DFT results

Within r2SCAN meta-GGA, BaCa3Au2 in C2/m is found to have a states at the Fermi level per eV per atom of its element (Ba 5d) of 0.98, a states at the Fermi level per eV per atom of its element (Ca 3d) of 0.51 and a states at the Fermi level per eV per atom of its element (Au 5d) of 0.029.

Within r2SCAN meta-GGA, Ag2GeSe4Y in Cm is found to have a field gradient Vzz (Y) of -1.67 ×10²¹ V/m², a field gradient's asymmetry (Y) of 0.55, a field gradient Vzz (Ge) of -5.82 ×10²¹ V/m², a field gradient's asymmetry (Ge) of 0.22, a quadrupole coupling size (Ge) of 27.6 MHz and a highest NQR line (Ge) of 4.58 MHz.